Calculated properties

[hybrid DFT (HSE06)] Li4PaSe4 (C2/m): calculated band gap = 2.57 eV
[hybrid DFT (HSE06)] K3MnIn3Br8 (R-3m): calculated band gap = 3.45 eV
[DFT (r2SCAN)] CeRhIrGe2 (P4/nmm): calculated band gap = 0.00 eV
[DFT (r2SCAN)] Ni2TiSi (Cmcm): calculated band gap = 0.00 eV
[hybrid DFT (HSE06)] GeOSe (Cc): calculated band gap = 2.80 eV
[hybrid DFT (HSE06)] Fr2TcF6 (P-3m1): calculated band gap = 4.48 eV
[r2SCAN+U] Fe3CrSn2(PO4)6 (R3): calculated band gap = 0.87 eV
[hybrid DFT (HSE06)] PbAc3Ga5O14 (P321): calculated band gap = 4.06 eV
[r2SCAN+U+rVV10] K3NaCr2Br9 (P-3m1): calculated band gap = 0.22 eV
[r2SCAN+rVV10] (H5O2)2(SeO4) (P-421c): calculated band gap = 5.09 eV
[hybrid DFT (HSE06)] Ba6Bi2AsN (P21/c): calculated band gap = 1.12 eV
[hybrid DFT (HSE06)] C20H18 (C2): calculated band gap = 3.80 eV